DFT results

r²SCAN+rVV10 gives monoclinic Ho1 Rb1 Se4 Si1 (P2_1/m, No. 11) a volume of 28.1 Å³ per atom.
r²SCAN+U gives Ba3MgW2O9 (C2) a volume of 13.5 Å³ per atom.
r²SCAN+rVV10 predicts that orthorhombic Ba3 Ce1 S7 (Imm2, No. 44) has a volume of 27.6 Å³ per atom.
r²SCAN+rVV10 predicts that monoclinic Ce2 Rb3 Te6 Th1 (C2/m, No. 12) has a volume of 39.3 Å³ per atom.
r²SCAN gives AgRhF5 (C2/c) a volume of 13.9 Å³ per atom.
r²SCAN predicts that trigonal Ge2 Na2 O7 Sn2 (P-3, No. 147) has a volume of 14.9 Å³ per atom.
r²SCAN+rVV10 predicts that monoclinic C7H7NO5 (P2_1/c, No. 14) has a volume of 9.1 Å³ per atom.
r²SCAN+U+rVV10 gives monoclinic Br6 Cu2 Sb1 (C2/m, No. 12) a volume of 29.0 Å³ per atom.
r²SCAN predicts that monoclinic F1 O2 Ta1 (Cc, No. 9) has a volume of 14.8 Å³ per atom.
r²SCAN predicts that orthorhombic Co3 Ga2 Hf1 (Cmmm, No. 65) has a volume of 13.1 Å³ per atom.
r²SCAN gives tetragonal In6 Rh1 Zn2 Zr2 (P4/mmm, No. 123) a volume of 20.3 Å³ per atom.
r²SCAN+rVV10 gives monoclinic Ce1 Cl4 Cs2 F2 (C2/m, No. 12) a volume of 28.9 Å³ per atom.
r²SCAN gives tetragonal C1 Mg1 Mn1 Ru2 (P4/mmm, No. 123) a volume of 13.0 Å³ per atom.
r²SCAN+rVV10 gives triclinic C17H20O3 (P-1, No. 2) a volume of 8.4 Å³ per atom.
r²SCAN gives tetragonal Au5 Cu2 Ga1 (I4/mmm, No. 139) a volume of 15.9 Å³ per atom.
r²SCAN predicts that monoclinic Pd2 Sn2 Sr1 (C2/m, No. 12) has a volume of 23.9 Å³ per atom.
r²SCAN+rVV10 gives monoclinic K1 Sc1 Se4 Si1 (P2_1/m, No. 11) a volume of 26.1 Å³ per atom.
r²SCAN+rVV10 predicts that rhombohedral Ba3 La3 Se8 Y1 (R-3m, No. 166) has a volume of 32.8 Å³ per atom.
r²SCAN predicts that La2Mg4NiAg (Amm2) has a volume of 23.9 Å³ per atom.
r²SCAN predicts that tetragonal Sc1 Zn3 Zr2 (P4/mmm, No. 123) has a volume of 18.4 Å³ per atom.
r²SCAN+U gives CoCr(PO4)2 (P21/m) a volume of 10.9 Å³ per atom.
r²SCAN predicts that monoclinic Ba3 In2 Sn4 (C2/m, No. 12) has a volume of 34.6 Å³ per atom.
r²SCAN predicts that monoclinic Ba1 K2 N4 O8 (C2/m, No. 12) has a volume of 15.2 Å³ per atom.
r²SCAN gives VCr4Mn5 (P4/mmm) a volume of 14.0 Å³ per atom.